crystal	symmetry	system	theory	average outward relaxation of the first-neighbor shell around the defect [Å]	displacement d_max of the most displaced host atom [Å]
In4Ag5Au3	P3m1	neutral silver antisite on the indium site (site 2 of 4), 48-atom cell	r²SCAN	-0.025	0.056
MoTiNb2C4	I-4m2	neutral niobium antisite on the titanium site, 32-atom cell	r²SCAN	0.026	0.109
Ga3InP2As2	Amm2	neutral gallium vacancy (site 1 of 2), 32-atom cell	r²SCAN	-0.137	0.354
VTa2TiSi8	C2	neutral tantalum vacancy, 36-atom cell	r²SCAN	-0.120	0.236